Calculations on SrAcFeTaO₆ (#2) with r2SCAN+U yield a shear modulus of 55 GPa and an E-modulus of 148 GPa.
With DFT (r2SCAN), we obtain for SrMn₃S₄ (#13) a magnetic moment per atom of 0.00 Bohr magnetons per atom.
Calculations on NiW2O6 (C2/m) with r2SCAN+U yield a crystal density of 8.19 g/cm^3 and an energy relative to competing phases of 55 meV per atom.
With hybrid DFT (HSE06), we obtain for Be₂Sc₂CO₃ (#4) a calculated band gap Eg of 0.92 eV.
With DFT (r2SCAN), we obtain for MnFe₂Pd (#129) an E_f of -0.25 eV/atom.
Calculations on a LaCoGe₂(001) slab (#63) with DFT (r2SCAN) yield an E_vac − EF of 3.83 eV.
With r2SCAN+rVV10, we obtain for Fe2RuPdP4 (P21/m) a maximum local magnetic moment of 1.18 μ_B, a magnetisation μ0M of 0.00 T, an absolute value of the spin polarization at EF of 2 % and a FM stabilisation energy against the most favourable competing order of -61 meV per magnetic atom.
With r2SCAN+rVV10, we obtain for VSe (#194) a magnetic moment per atom of 0.00 Bohr magnetons per atom.
Calculations on AgSnF5·H2O (Pc) with DFT (r2SCAN) yield an E_f of -1.91 eV/atom.
Calculations on Mg₃Hf₂Ta₂O₂N₆H₂ (#166) with DFT (PBEsol) yield a V/N of 10.0 Å³/atom.
Calculations on Mo₂TcO₈ (#12) with r2SCAN+U yield a crystal density of 4.37 g/cm^3 and an energy relative to competing phases of 23 meV per atom.
Calculations on Cu₂Zn₂O₃ (#5) with DFT (r2SCAN) yield a calculated band gap Eg of 0.00 eV.